[RPBE] Ca2Pd2Sb (Fdd2), slab: large (remark: +1.52 eV and +1.41 eV on other faces): adsorption energy of OOH by RPBE = 1.32 eV
[r²SCAN] Mn5Ga6(100) surface (C2/m) (remark: on (100), next to Mn): barrier to splitting adsorbed H2O in r2SCAN = 1.11 eV, barrier to splitting gaseous H2O in r2SCAN = 0.69 eV, transition-state energy for splitting H2O in r2SCAN = 0.689 eV
[r²SCAN] Sc5Rh2 (P6_3/mmc): volume = 20.1 Å³ per atom
[r²SCAN] BaPt3Ga2 (P6/mmm): bulk modulus = 130 GPa
[HSE06] Sm2MgSe4 (Fd-3m) (remark: 4f levels left out): calculated least direct gap = 1.93 eV, calculated band gap with spin-orbit coupling = 1.79 eV
[r²SCAN] YFe2Si2(103) surface (I4/mmm): work function = 3.90 eV
[r2SCAN+rVV10] Tl2Cu2Hf3Se8 (C2/m), point defect Vac_Se^{×}: change of the net moment by a vacancy = 0.00 μB
[r2SCAN+D4] ZrP2O6F2 (P-3m1): shear modulus = 29 GPa, Young's modulus = 70 GPa
[PBE0] Zr7Nb(P2O7)8 (P-1) (remark: the magnetic order is undecided): net magnetic moment = 0.01 μB per atom
[r²SCAN] Fe8Co (I4/mmm) (remark: 38% if the elements aren't told apart): share of the equilibrium shape on its main form of face = 23 %
[r²SCAN] MoPt3Si4 (Pnma), point defect N_i: binding energy of one added N atom = -0.92 eV, volume that one added N atom takes up = 8.5 Å³, change of the cell's net moment with one N atom added = 0.00 μB
[r2SCAN+rVV10] A15 Ta3Au(210) surface: surface energy = 2.92 J/m²
[RPA, on RPBE's structures] CsCl-type RhGa(110) surface, sites: 1: adsorption energy of H in the RPA = -0.19 eV, adsorption energy of S in the RPA = -1.06 eV, adsorption energy of H less that of S in the RPA = 0.87 eV
[HSE06+D3] CdBeTe2 (I-42d): net magnetic moment = 0.00 μB per atom
[HSE06] Ag2MgGeO4 (I-4): calculated band gap = 1.98 eV
[r²SCAN] CuAg (P4/nmm), point defect H_i: binding energy of one added H atom = -0.44 eV, volume that one added H atom takes up = 3.5 Å³, change of the cell's net moment with one H atom added = 0.00 μB
[r²SCAN] Ti4GaSi7(001) surface (I-4m2): surface energy = 1.77 J/m²
[r2SCAN+rVV10] Ge3F8 (P2_1/c): net magnetic moment = 0.00 μB per atom
[r²SCAN] DyMgCo (Cmcm): bulk modulus = 54 GPa
[DD-RSH-CAM with spin-orbit coupling] InAsO3 (R3m): calculated band gap = 5.80 eV
[PBEsol] YSc3O6 (Ia-3): density = 4.27 g/cm³, energy above competing phases = 31 meV/atom
[HSE06] Cd2GaPN4 (I-4): formation energy = -0.25 eV per atom
[r2SCAN+U] Sr4Ca3Co4Ge(PO4)8 (P1): bulk modulus = 83 GPa
[r²SCAN] Li3LuCl6 (C2): formation energy = -2.27 eV per atom
[RPBE] C15 MgCu2 (remark: −0.83 eV and −0.95 eV on other faces): adsorption energy of OH by RPBE = -1.22 eV
[r²SCAN] zeta-Nb4C3: volume = 12.5 Å³ per atom
[HSE06] Ba8Ge7O21(SO3) (P1): calculated band gap = 4.71 eV
[HSE06] GaSb3O6 (Cmc2_1): least vertical distance from the electrons' band to the next, near its edge, in HSE06, up to 5 eV = 0.14 eV
[r2SCAN+rVV10] rhombohedral Sb2Te3 (R-3m): barrier to sliding = 2.81 meV/Å², barrier to sliding, at the harder gap if there are two = 2.81 meV/Å²
[r²SCAN] Hf2Ti3N4(10-13) surface (P-3m1): work function = 2.89 eV
[LDA] Mg13Pt2 (P-1), compare: mixture: volume in LDA = 20.29 Å³ per atom, formation energy in LDA = -0.279 eV per atom
[r²SCAN] Zr2CuAl5 (P4/mmm): shear modulus = 85 GPa, Young's modulus = 204 GPa